We ran OFR2 on MoSi2-type Hf₂Cu and found that its formation energy is -0.1 eV atom⁻¹.
We ran HSE06+D3 on tetragonal lithium yttrium fluoride (LiYF₄) in I4₁/a and found that its Debye characteristic temperature is 434 K.
We ran LDA, Reuss's bound, as under hydrostatic pressure on sphene (calcium titanium silicate) in C2/c and found that its compression modulus is 133 GPa. In the lab, it shows a bulk modulus of 131.4 GPa (titanite A2/a, isothermal, high-pressure A2/a phase, fit to data above 3.6 GPa, K' fixed at 4, high-pressure X-ray diffraction).
We ran vdW-DF-cx on CaMn2O4 in Pbcm and found that its sound velocity, longitudinal is 6.71 km/s, its transverse sound velocity vt is 3.89 km/s and its Debye characteristic temperature is 579 K.
When Ti2SnC MAX phase in P63/mmc is calculated with DFT-LDA, the C33 is 293 GPa, the C44 is 112 GPa and the C66 is 101 GPa.
We ran an optimally tuned hybrid with spin-orbit coupling on orthorhombic B3 N1 O10 Pb3 in Pnma (structure from r2SCAN relaxation) and found that its computed bandgap energy is 5.4 eV.
We ran BEEF-vdW on orthorhombic CsBi₃Se₅ (cesium bismuth selenide) in Pnma and found that its formation energy is -0.6 eV atom⁻¹.
When tetragonal Cd1 Ge2 O1 S6 Sr2 in P4̄2₁m is calculated with MS2, the formation energy is -1.3 eV atom⁻¹.